DFT results

[Boltzmann equation in the hybrid HSE06] Ca2GeO4 (space group P-3m1), temperature: 900: direction-averaged lattice thermal conductivity κ_lat at 900 K from the HSE06 phonon BTE = 1.64 W/m-K, min. principal κ_L (900 K, BTE, HSE06) = 1.27 W/m-K, κ_ph anisotropy ratio (max/min, 900 K, HSE06-BTE) = 1.89, average phonon linewidth as a percentage of frequency at 900 K from a BTE calculation at the HSE06 level = 7.60 %, fractional contribution of the wave-like channel to κ_ph at T = 900 K (BTE, HSE06 force constants) = 34.41 %
[Boltzmann equation in the hybrid HSE06] ordered Sn₀.₅Ge₀.₂₅Si₀.₂₅ (space group I4̄2d), temperature: 900: direction-averaged lattice thermal conductivity κ_lat at 900 K from the HSE06 phonon BTE = 14.86 W/m-K, min. principal κ_L (900 K, BTE, HSE06) = 14.06 W/m-K, κ_ph anisotropy ratio (max/min, 900 K, HSE06-BTE) = 1.09, average phonon linewidth as a percentage of frequency at 900 K from a BTE calculation at the HSE06 level = 1.70 %